First-principles data

According to r²SCAN, rhombohedral Ti₅Si (space group R32, rhombohedral) has a shear modulus of 53 GPa and a Young's modulus of 140 GPa.

At the r²SCAN level, orthorhombic Ba₈Cu₃Nb₅O₂₄ (space group Amm2, orthorhombic) shows a shear modulus of 65 GPa and a Young's modulus of 165 GPa.

At the r²SCAN level, tetragonal Mn₄ZnGa₃ (space group P4/mmm, tetragonal) shows a shear modulus of 62 GPa and a Young's modulus of 153 GPa.

According to r²SCAN, ZrRuO4 (space group I41md) has a shear modulus of 87 GPa and a Young's modulus of 231 GPa.

According to r2SCAN+U, hexagonal CuFeRh₂O₅ (space group P6₃/mmc, hexagonal) has a shear modulus of 56 GPa and a Young's modulus of 154 GPa.

According to revTPSS, orthorhombic TaReB (space group Pmma, orthorhombic) has a shear modulus of 206 GPa and a Young's modulus of 514 GPa.

At the GGA-PBEsol level, tetragonal LaPaB₈ (space group P4₂/mnm, tetragonal) shows a shear modulus of 182 GPa and a Young's modulus of 419 GPa.

According to r²SCAN, tetragonal LiScCo₂Pd₂Sn₂ (space group P4mm, tetragonal) has a shear modulus of 57 GPa and a Young's modulus of 146 GPa.

At the r²SCAN level, monoclinic CeMnFeB₆ (space group C2/m, monoclinic) shows a shear modulus of 193.6 GPa and a Young's modulus of 442 GPa.

According to r²SCAN, PtSiS (space group Pca21) has a shear modulus of 91 GPa and a Young's modulus of 228 GPa.

According to r²SCAN, orthorhombic YPdGe (space group Pmmn, orthorhombic) has a shear modulus of 52 GPa and a Young's modulus of 135 GPa.

According to r²SCAN, CoAl3 (space group C2/m) has a shear modulus of 92 GPa and a Young's modulus of 223 GPa.